[HSEsol] Sr2PdSn3 (Fmmm): density of states within about 0.4 eV of the Fermi level = 0.368 states/eV per atom
[DFT-HSE06] MnRh2Ga (Fm-3m), Ni substituting for Mn, 25% Ni: density of states within about 0.4 eV of the Fermi level = 0.205 states/eV per atom, spin polarisation near the Fermi level = 10.06 %, net spin moment of the cell = 16.25 μB, largest spin moment on one atom = 4.180 μB
[DFT-r2SCAN] USbTe (P4/nmm), Mo_U, on 1 of 8 sublattice sites: density of states within about 0.4 eV of the Fermi level = 0.780 states/eV per atom, spin polarisation near the Fermi level = 74.35 %, net spin moment of the cell = 20.91 μB, largest spin moment on one atom = 2.614 μB
[DFT-HSE06] MgCrPd6 (P4/mmm), H_i^{×}, 32-site supercell: density of states within about 0.4 eV of the Fermi level = 0.524 states/eV per atom, spin polarisation near the Fermi level = -24.51 %, net spin moment of the cell = 2.364 μB, largest spin moment on one atom = 3.690 μB
[DFT-r2SCAN] Ba2Ru7O18 (P-1): density of states within about 0.4 eV of the Fermi level = 0.599 states/eV per atom
[DFT-PBEsol] MoIr7 (Fm-3m), Mo_Ir^{×} (next to 12 Ir), 32-site supercell: density of states within about 0.4 eV of the Fermi level = 0.805 states/eV per atom
[r²SCAN+SOC] Zr2Sn (P63/mmc), Mo substituting for Zr (11-fold site), 1 in 24: density of states within about 0.4 eV of the Fermi level = 0.643 states/eV per atom
[r²SCAN+rVV10] ε-Fe5Al8, In_Al (11-fold site), on 1 of 16 sublattice sites: density of states within about 0.4 eV of the Fermi level = 0.376 states/eV per atom, spin polarisation near the Fermi level = -36.79 %, net spin moment of the cell = 16.62 μB, largest spin moment on one atom = 2.326 μB
[HSEsol] HfZr12Al3 (P4/mmm), Va_Zr^{×} (site 2 of 5), 32-site supercell: density of states within about 0.4 eV of the Fermi level = 0.795 states/eV per atom
[DFT-PBEsol] IrNiGe2 (Pmc21), Va_Ge^{×} (next to 2 Ge, 2 Ir and 4 Ni), 32-site supercell: density of states within about 0.4 eV of the Fermi level = 0.439 states/eV per atom
[r²SCAN+SOC] CaScPt2Ga2 (P-3m1), Mg substituting for Sc, 1 in 6: density of states within about 0.4 eV of the Fermi level = 0.501 states/eV per atom
[HSE03] V2Ru (P-3m1) (remark: doubtful: the average over energy may be far from the value at the Fermi level itself, and can even change the other way): density of states within about 0.4 eV of the Fermi level = 0.463 states/eV per atom
[DFT-r2SCAN] TaMo3Se7Te (P3m1): density of states within about 0.4 eV of the Fermi level = 0.232 states/eV per atom
[DFT-r2SCAN] ordered Ta0.2Nb0.8W (P4/mmm): density of states within about 0.4 eV of the Fermi level = 0.718 states/eV per atom
[DFT (LDA)] VCo3 (Pm-3m), Au substituting for V, 1 in 8: density of states within about 0.4 eV of the Fermi level = 1.214 states/eV per atom
[DFT-r2SCAN] Zr6RuSn2 (P-62m), Zr_Sn^{×}, 27-site supercell: density of states within about 0.4 eV of the Fermi level = 0.979 states/eV per atom